At the r²SCAN+rVV10 level, SrCoOS in P6_3mc, hexagonal shows a volume per atom of 18 Å³ per atom.
At the r²SCAN+rVV10 level, barium tantalum nitride (Ba2TaN3) in C2/c, monoclinic shows a volume per atom of 20 Å³ per atom.